Computed values

GaZnYO<sub>4</sub> (space group R3m), (10-10) biaxial strain, ε = +1.6% by DFT-PBE → volume 13.0 A^3/atom